Calculated properties

According to r2SCAN+rVV10 with HSE06 band edges, the chalcopyrite copper indium telluride (110)/chalcopyrite silver aluminum telluride (110) interface (remark: not checked against measurements) has a valence band offset E_v(film) − E_v(substrate) of 0.44 eV and a conduction band offset E_c(film) − E_c(substrate) of -0.69 eV. According to r2SCAN, AlGaN2(10-10) contacted by MgY has a specific interfacial energy of -0.84 J m-2. According to r2SCAN with HSE06 band edges, crystalline Pt3Ir on amorphous Al2O3 with 2 O/nm² between them (remark: a learned potential made the glass; doubtful) has a hole injection barrier of 2.604 eV. At the r2SCAN+rVV10 with HSE06 band edges level, the monoclinic InGa3N4(010) [wurtzite (11-20)]/tetragonal CsAgO(100) interface shows a valence band offset E_v(film) − E_v(substrate) of -0.85 eV and a conduction band offset E_c(film) − E_c(substrate) of -1.39 eV.